1. methylated amorphous SiO2 with 2.8 × 10¹⁴ Si-CH3/cm² and 1.4 × 10¹⁴ OH/cm² (SiOCH model), tricarbonyl(1,3-cyclohexadiene)ruthenium adsorbed on a full inhibitor layer of (dimethylamino)trimethylsilane (bound by SiMe3(NMe2) + H* → SiC3H9* + C2H7N; 0.7 per nm²), 1.45 nm² cell: rev-vdW-DF2//r2SCAN+rVV10 (remark: not checked against measurements; one patch of a glass that a learned potential made; the slab may have a lower form) ΔE_ads for the molecularly adsorbed state (negative = stable) -0.58 eV
2. hydroxylated monoclinic ZrO2(-111) with 4.5 bridging OH nm⁻², MoO2Cl2 adsorbed on a full inhibitor layer of trimethoxy(propyl)silane (bound by Si(nPr)(OMe)3 + H* → SiC5H13O2* + CH4O; 2.3 per nm²), 1.33 nm² cell: HSE06-D3(BJ)//r2SCAN+rVV10 (remark: not checked against measurements; includes a rearrangement of the surface) ΔE_ads for the molecularly adsorbed state (negative = stable) -0.50 eV
3. amorphous Ta2O5 with 4.7 OH/nm², tricarbonyl(trimethylenemethane)ruthenium adsorbed on a full inhibitor layer of aniline (bound by aniline + OH* → C6H6N* + H2O; 3.9 per nm²), 1.27 nm² cell: HSE06-D3(BJ)//r2SCAN+rVV10 (remark: not checked against measurements; one patch of a glass that a learned potential made; the slab has a lower form) ΔE_ads for the molecularly adsorbed state (negative = stable) -0.56 eV
4. Mo (110), bare, dicarbonyl(methylcyclopentadienyl)(nitrosyl)molybdenum adsorbed on a full inhibitor layer of acetylacetone (enol) (bound by Hacac → C5H7O2* + ½ H2; 3.3 per nm²), 1.54 nm² cell: r2SCAN+rVV10 (remark: not checked against measurements) ΔE_ads for the molecularly adsorbed state (negative = stable) -0.65 eV
5. bare TiN(100), tricarbonyl(1,3-cyclohexadiene)ruthenium adsorbed on a full inhibitor layer of bis(dimethylamino)dimethylsilane (bound by SiMe2(NMe2)2 → SiC4H12N* + C2H6N*; 1.1 per nm²), 1.78 nm² cell: optB88-vdW//r2SCAN+rVV10 (remark: not checked against measurements) ΔE_ads for the molecularly adsorbed state (negative = stable) -0.82 eV
6. bare C54-TiSi2(001), MoO2Br2 adsorbed, 1.57 nm² cell: RPBE//r2SCAN+rVV10 (remark: not checked against measurements; includes a rearrangement of the surface; the slab has a lower form) ΔE_ads for the molecularly adsorbed state (negative = stable) -3.72 eV
7. Cu (111), bare, 1,3-dimethylimidazol-2-ylidene adsorbed, 0.88 nm² cell: optB88-vdW//r2SCAN+rVV10 (remark: not checked against measurements) ΔE_ads for the molecularly adsorbed state (negative = stable) -1.54 eV
8. Ru (0001), bare, N,N-dimethylaniline adsorbed, 1.01 nm² cell: rev-vdW-DF2//r2SCAN+rVV10 (remark: this method missed its lab check on desorption) ΔE_ads for the molecularly adsorbed state (negative = stable) -3.11 eV
9. W (110), bare, (cyclopentadienyl)tris(dimethylamido)hafnium adsorbed on a full inhibitor layer of pyrrole (bound by pyrrole → C4H4N* + ½ H2; 4.7 per nm²), less one molecule per cell,, 1.48 nm² cell: r2SCAN+rVV10 (remark: not checked against measurements) ΔE_ads for the molecularly adsorbed state (negative = stable) -1.19 eV
10. amorphous HfO2 with 6.7 OH per nm², bis(cyclopentadienyl)ruthenium adsorbed, 1.19 nm² cell: optB88-vdW//r2SCAN+rVV10 (remark: not checked against measurements; one patch of a glass that a learned potential made) ΔE_ads for the molecularly adsorbed state (negative = stable) -1.14 eV
11. amorphous Si3N4 surface with 4.3 NH2 nm⁻² and 4.3 NH nm⁻², bis(cyclopentadienyl)cobalt adsorbed, 1.16 nm² cell: r2SCAN+rVV10 (remark: not checked against measurements; one patch of a glass that a learned potential made; the slab has a lower form) ΔE_ads for the molecularly adsorbed state (negative = stable) -0.74 eV
12. amorphous Al2O3 with 7.2 OH/nm², HfI4 adsorbed, 1.11 nm² cell: r2SCAN+rVV10 (remark: not checked against measurements; includes a surface proton's move; one patch of a glass that a learned potential made; the slab has a lower form) ΔE_ads for the molecularly adsorbed state (negative = stable) -2.39 eV
13. Co (0001), bare, bis(ethylcyclopentadienyl)ruthenium adsorbed on a full inhibitor layer of ethanol (bound by EtOH → C2H5O* + ½ H2; 5.4 per nm²), 1.47 nm² cell: r2SCAN+rVV10 (remark: not checked against measurements) ΔE_ads for the molecularly adsorbed state (negative = stable) -0.64 eV
14. H-capped silicon (100)-(2×1) surface, one H on each atom of the dimers, HfCl4 adsorbed, 1.18 nm² cell: r2SCAN+rVV10 (remark: not checked against measurements) ΔE_ads for the molecularly adsorbed state (negative = stable) -0.46 eV